Sn₂Ge₃O₈ [C2/m, No. 12] was studied in mBJ, where its calculated band gap equals 4.32 eV. Within r2SCAN, Zn₃InAlS₆ [R3, No. 146] (at the lattice parameters of Zn₃InAlSe₆) is found to have a calculated band gap of 2.06 eV. Within r2SCAN, BaSr₄Ca [Amm2, No. 38] is found to have a calculated band gap of 0.00 eV. Within r2SCAN, Ag7Ga3 [C2/m] is found to have a mean distance from the Ga site to its 12 nearest neighbours of 2.878 Å. Within SevenNet-l3i5 (machine-learned potential), Tl₂SnI₆ [Fm3̄m, No. 225] is found to have a lowest optical phonon at the zone centre (negative if imaginary) of -30.33 cm⁻¹. Within GFN1-xTB (tight binding), B₇N₃P₃As [Imm2, No. 44] (at 12 GPa) is found to have a calculated band gap of 1.79 eV. Within r²SCAN+SOC, Hf₂Nb₂WC₅ [R3m, No. 160] (under biaxial strain of +1.6% in the (0001) plane) is found to have a density of states within about 0.2 eV of the Fermi level of 0.263 states/eV per atom. Within LDA, Zr₆MnSn₂ [P6̄2m, No. 189] (at 4 GPa) is found to have a density of states within about 0.2 eV of the Fermi level of 1.097 states/eV per atom.